At the RPBE//rev-vdW-DF2 level, the step in which adsorbed Al(CH3)2ClF and adsorbed TaF4 react to give adsorbed Ta(CH3)F4 and adsorbed Al(CH3)ClF on Al-terminated Al3Ta(110) (remark: the saddle is only one stage's, and another may be higher; the barrier may be too low, as DFT didn't follow the whole path; DFT didn't follow the whole path) shows a ΔE‡ from the separately adsorbed reactants of 1.48 eV.
At the PBE0-D4//rev-vdW-DF2 level, the formation of MoCl5(g) from 1/2 Mo2Cl10(s) (molecular crystal, space group C2/m, 3 formula units per primitive cell) (remark: the same calculation in rev-vdW-DF2 missed its lab check on differences between like compounds; the crystal's electronic state is unsure) shows a ΔE_sub (static, no vibrations) of 85.5 kJ mol⁻¹ and an enthalpy change on sublimation at 298 K of 80.7 kJ mol⁻¹.
According to r2SCAN+rVV10, polar orthorhombic (Pca21) ZrO2 with Ca on 3.12% of the cation sites and compensating vacancies on 1.56% of the O sites (stress-free, one quasi-random Zr31CaO63 cell, single domain, axis 1 the long one and 3 along the polarization as counted from fluorite) (remark: not checked against measurements) has a piezoelectric tensor element e33 of -1.49 C m⁻², a piezoelectric tensor element e31 of -1.33 C m⁻², a piezoelectric tensor element e32 of -1.86 C m⁻², a piezoelectric tensor element e15 of -0.20 C m⁻² and a piezoelectric tensor element e24 of 0.69 C m⁻².
According to r2SCAN+rVV10 on rescaled rev-vdW-DF2 geometries, a single O-for-Ti substitution 1.0 Å deep in the Si-terminated C49-TiSi2(021) slab (axes a < c < b, O relaxes off the site) (remark: the same calculation in rev-vdW-DF2 missed its lab check on pure metals; the real surface would probably be partly covered by its own adatoms) has an energy to replace one titanium atom with oxygen, using gaseous H2O minus H2 as the source and solid titanium as the sink of 2.05 eV and an energy change on moving the impurity to this site from an equivalent site 4.5 Å below the surface of -1.55 eV.
At the DFT (r2SCAN) level, an O atom (neighbours In at 2.15 Å (which has 6 O), In at 2.22 Å (6 O), In at 2.26 Å (6 O), In at 2.34 Å (5 O); 3.87 Å from the defect) at an O vacancy (charge +2; the missing O was bonded to 3 In and 1 Zn; nearest metals In at 2.5 Å, In at 2.5 Å, In at 2.6 Å, Zn at 2.7 Å and In at 3.3 Å) in amorphous In-Ga-Zn-O (In:Ga:Zn = 10:1:1) (remark: such values missed their lab check; a learned potential made the glass) shows a ¹⁷O QCC (C_Q) of -1.39 MHz and an asymmetry parameter η of the electric field gradient tensor of 0.64.
At the RPBE on rescaled rev-vdW-DF2 geometries level, C in place of one Ru atom 2.2 Å below the Ru/Si-terminated CsCl-type RuSi(110) surface (C relaxes off the site) (remark: the same calculation in rev-vdW-DF2 missed its lab check on pure metals; metastable, as the impurity lies lower away from the site) shows a reaction energy for C substitution on the Ru site, consuming CH4(g) and producing 2 H2(g) and Ru(s) of 5.12 eV and an energy change on moving the impurity to this site from an equivalent site 4.2 Å below the surface of -0.19 eV.
According to HSE06 on r2SCAN geometries, an O atom (bonded to 1 Ga and 2 Zn; 3.58 Å from the defect) at interstitial H (charge +1; as a hydroxyl; nearest metals Zn at 2.5 Å, Zn at 2.5 Å, In at 2.8 Å, Zn at 3.4 Å and In at 3.5 Å) in a-InGaZnO4 at a low density of 5.53 g/cm³ (remark: such values missed their lab check; a learned potential made the glass) has a ¹⁷O QCC (C_Q) of 5.55 MHz.
According to ωB97X-D3(BJ), the exchange reaction SiCl4(g) + SiH3N(CH3)2(g) → SiCl3N(CH3)2(g) + SiH3Cl(g) has a ΔSr(T = 298 K, P = 1 bar) of 7.0 J/(mol K) and a reaction zero-point energy change ΔE_ZPE of 1.0 kJ mol⁻¹.